First-principles data

V4ZnC2As (P-6m2) by PET-OMat-S (machine-learned potential) => enthalpy of formation -0.5 eV atom⁻¹
chalcopyrite CuBSe2 (I-42d), -3% biaxial strain in the (001) plane by HSE => onset energy of strong light absorption (abs. coeff. 10/μm) 3.642 eV, reflectance (589 nm) 23.43 %, refractive index n (λ = 589 nm) 2.877, extinction coefficient at 589 nm 0.000, refractive index n (λ = 193 nm) 2.301, extinction coefficient at 193 nm 1.896
Zn2In2GaGe (P-1), P-1 order with 67% unlike pairs by SOGGA (remark: doubtful: it includes the strain energy of another functional's geometry) => enthalpy of formation 0.1 eV atom⁻¹
CuAl₂PS₂ (I4̄m2) by PET-MAD-S 1.6+D3(BJ) (machine-learned potential) => lowest zone-center optical phonon frequency (negative if imaginary) 86.76 cm⁻¹
BaVP₂ (P4/nmm) by PET-OMat-S (machine-learned potential) => enthalpy of formation -0.8 eV atom⁻¹
LaOs₂Zn₂C (P4/mmm) by HSE => bulk modulus K 174 GPa
TiWIrCu (Pm) by r²SCAN+rVV10 => density of electronic states g(E) within roughly 0.2 eV on either side of the Fermi level 0.565 states/eV per atom
CuGa2Te4 (P-42m) by GGA-PBEsol => density of electronic states g(E) within roughly 0.2 eV on either side of the Fermi level 0.488 states/eV per atom, structural energy difference relative to the Fmm2 form 6.04 meV per atom
ZrPd₂Cu (I4/mmm) by EAM (force field) (remark: doubtful: it relaxed to a cell whose proportions differ from the given one's by over 8%) => C11 158.0 GPa, C12 171.7 GPa, C13 137.8 GPa, C33 192.2 GPa, C44 44.30 GPa
V5Al (C2/m) by GGA-PBEsol => density of electronic states g(E) within roughly 0.2 eV on either side of the Fermi level 1.266 states/eV per atom, Voigt–Reuss–Hill shear modulus 50.04 GPa, isotropic Young's modulus in the Voigt–Reuss–Hill (VRH) scheme 137.2 GPa, Poisson's ratio (Hill) 0.370, longitudinal acoustic velocity (polycrystalline average) 6.446 km s⁻¹, polycrystalline transverse sound velocity 2.924 km s⁻¹
Ca₂Pd₆Ga (C2/m), under uniaxial strain of -2% in the [100] direction by r²SCAN => volume 18 A^3/atom
Mg2Ga2S5 (P-3m1), -1% biaxial strain in the (0001) plane by BEEF-vdW => E_strain 1.996 meV per atom, average in-plane normal stress (+ tensile, − compressive) -1.408 GPa
PdZnIn4 (P4/mmm) by LDA => lowest zone-center optical phonon frequency (negative if imaginary) 74.49 cm⁻¹
Ca₂PtCuAl₄ (Amm2) by HSEsol => theoretical VBM–CBM gap 0.0 eV
LaFe2Ga (P63/mmc) by LDA (remark: doubtful: it includes the strain energy of another functional's geometry) => enthalpy of formation -0.1 eV atom⁻¹
As₂SeS₂O₂ (C2/c) by HSE06+D3(BJ) => theoretical VBM–CBM gap 1.8 eV